DFT results

PBEsol on rescaled r²SCAN geometries predicts that a free-standing (100) slab, 3.09 nm thick, of cubic osmium monosilicide (Pm3̄m, #221) (21 atomic planes, both outermost planes Si, [011] transport at 300 K) (remark: not checked against measurements; functionals differ widely on its moments) has a ballistic conductance per unit width at E − E_F = -0.2 eV of 22.3 G₀/nm, a ballistic conductance per unit width at E − E_F = -0.1 eV of 21.4 G₀/nm, a ballistic conductance per unit width at E − E_F = +0.1 eV of 18.5 G₀/nm and a ballistic conductance per unit width at E − E_F = +0.2 eV of 18.3 G₀/nm. r²SCAN+rVV10//rev-vdW-DF2 predicts that CH₂N* → CH₂* + N* on Pt(111) (remark: the same calculation in rev-vdW-DF2 missed its lab check) has a reaction barrier measured from the adsorbed reactant of 1.93 eV. DD-PBE0 on HSE06 geometries gives the Al(Ge)–V(O) center in argutite (germanium(IV) oxide) (charge 0, spin 1/2, about C2v symmetry, nucleus: Al with 5 O at 1.77 to 1.86 Å, part of the defect, 3.72 Å from the atom with the most spin) (remark: this charge is never the stable one; the isotropic part lacks core polarization) an a_iso(²⁷Al) of 3.16 MHz and a ²⁷Al anisotropic hyperfine constant b (A∥ = a + 2b) of 1.27 MHz. DD-RSH-CAM gives Rh on Al's site in MgAl2O4 spinel (Fd-3m) (remark: this charge state isn't settled) a minimum Rh–O interatomic distance in charge state +4 of 1.84 Å, an off-center displacement of Rh (charge state +4) of 0.03 Å, a minimum Rh–O interatomic distance in charge state +2 of 1.90 Å, an off-center displacement of Rh (charge state +2) of 0.00 Å, a minimum Rh–O interatomic distance in charge state +1 of 1.94 Å and an off-center displacement of Rh (charge state +1) of 0.00 Å. LDA gives Be-substituted rocksalt MgO (4 Be_Mg per 16-f.u. cell) (one quasi-random cell, (001) film clamped to the lattice of NbN, space group P1, pseudocubic axes a ≤ b) (remark: the same calculation in r2SCAN+rVV10 missed its lab check; the rock-salt cell is far from its ideal form; the film keeps a shear from its dopants' order; r2SCAN+rVV10 missed a lab check of how strain shifts anatase's soft mode) a soft-mode wavenumber along a of 195 cm^-1, a frequency of the soft mode polarized along b of 94 cm^-1, a soft-mode frequency along the c axis of 603 cm^-1, a soft-mode fraction of the ionic dielectric constant along a of 0.08 and a soft-mode share of the c-axis lattice permittivity of 0.05. RPBE gives Si substituting for Ni at the coincidence interface of Si-terminated NiSi2(111) with N-terminated TiN(111) (one antisite atom per 0.88 nm², 7:12 coincidence of surface cells, 10.9° rotation, TiN strained by -2.8% and -2.8%) (remark: not checked against measurements; an idealized interface, with no sites tried inside the TiN) a segregation energy at the most stable site, relative to a substitutional site in bulk NiSi₂ (negative = favorable segregation) of -1.31 eV. rev-vdW-DF2 with HSE06 band edges predicts that interstitial Au in Al2SbAs (P-4m2) (an ordered alloy, with the pure elements as reservoirs) (remark: a lower state may be missing; not checked against measurements) has a formation energy (E_F = E_g/2) of 1.54 eV and a ground-state defect charge for E_F − E_V = E_g/2 of 1 e. HSE06 at r²SCAN's lattice gives the Ga(Al)–Hᵢ center in wurtzite aluminium nitride (P6₃mc, #186) (Cs-symmetric defect, net charge -1) an interatomic distance d_H–Al from the defect H, averaged over 3 adjacent Al atoms of 1.757 Å. RPBE gives B diffusion along the Σ13 (431)[-111] symmetric tilt grain boundary in bcc Mo (remark: the same calculation in r2SCAN missed its lab check) an energy of substitutional B above the most favourable B configuration there of 1.09 eV and an interstitial B energy relative to the most stable B site there of 0.00 eV. PBEsol on HSE06 geometries predicts that the Ga(Hf)–V(O) center in ordered Hf₀.₅Zr₀.₅O₂ (Pc, #7) (polar orthorhombic phase, Hf and Zr in alternate (001) planes, charge -2, spin 1/2, on the O site with 2 Hf and 1 Zr at a mean 2.11 Å, about C1 symmetry, nucleus: Zr with 7 O at 2.05 to 2.30 Å, with the most spin) has a spin density integrated over the atom's Voronoi cell of 0.228 electrons. HSE06 on r²SCAN+rVV10 geometries predicts that B1-phase ZnO with Mn occupying 8.33% of cation sites (zero external stress, random alloy modelled by one Zn₄₄Mn₄O₄₈ SQS) (remark: the same calculation in r2SCAN+rVV10 missed its lab check; a structure has almost no gap, so the k-mesh may be too coarse) has an energy relative to the wurtzite-type (B4) structure of 242.8 meV per formula unit. r²SCAN+rVV10 predicts that the reaction Si2H6(g) → SiH3* + SiH3* (dissociative adsorption; SiH3 goes to the Sb atom and SiH3 to the Al atom) at two bonded surface atoms (bare Al and bare Sb) on clean AlSb(110) (1.61 nm² cell) has an interatomic distance of the newly created Si-Sb bond in the reaction product of 2.55 Å and an interatomic distance of the newly created Si-Al bond in the reaction product of 2.45 Å.